First-principles data

FeAlF5 in Immm, (100) surface, 9.0 Å film by GGA-PBEsol -> largest local spin magnetic moment μ_spin 3.334 Bohr magnetons